TiCu2Se3 [C2/m, monoclinic] | r2SCAN | electron Fröhlich parameter α_e: 0.480 | electron polaron binding energy E_p: 12 meV | electron polaron effective mass: 1.2 m_0 | mean longitudinal optical phonon energy: 25 meV
LaRhB2O6 [R-3, rhombohedral] | r2SCAN | electron Fröhlich parameter α_e: 4.18 | electron polaron binding energy E_p: 200 meV | electron polaron effective mass: 6.4 m_0 | Frohlich coupling strength for holes: 4.81 | hole polaron stabilization energy: 232 meV | mean longitudinal optical phonon energy: 45 meV
CuLuO3 [Pnma, orthorhombic] | r2SCAN | electron Fröhlich parameter α_e: 0.893 | electron polaron binding energy E_p: 40 meV | electron polaron effective mass: 1.4 m_0 | mean longitudinal optical phonon energy: 44 meV
Tl2Sn2S3 [C2/c] | r²SCAN+rVV10 and r²SCAN | electron Fröhlich parameter α_e: 1.31 | electron polaron binding energy E_p: 25 meV | electron polaron effective mass: 0.43 m_0 | Frohlich coupling strength for holes: 2.24 | hole polaron stabilization energy: 46 meV | mean longitudinal optical phonon energy: 19 meV
BiAlPt2Hf2 [I-42d, tetragonal] | r2SCAN | electron Fröhlich parameter α_e: 0.259 | electron polaron binding energy E_p: 5.7 meV | electron polaron effective mass: 0.67 m_0 | Frohlich coupling strength for holes: 0.356 | hole polaron stabilization energy: 7.8 meV | hole-polaron mass m_pol: 1.0 m_0
Ca2ZnSnO5 [Cmc21] | r2SCAN | electron Fröhlich parameter α_e: 1.53 | electron polaron binding energy E_p: 101 meV | electron polaron effective mass: 0.44 m_0 | Frohlich coupling strength for holes: 4.95 | hole polaron stabilization energy: 342 meV | mean longitudinal optical phonon energy: 65 meV
2H-CuScO2 [P63/mmc] | r2SCAN | electron Fröhlich parameter α_e: 1.48 | electron polaron binding energy E_p: 102 meV | electron polaron effective mass: 1.4 m_0 | mean longitudinal optical phonon energy: 68 meV
β-NaHSO4 | r2SCAN | electron Fröhlich parameter α_e: 3.25 | electron polaron binding energy E_p: 176 meV | electron polaron effective mass: 1.1 m_0 | mean longitudinal optical phonon energy: 52 meV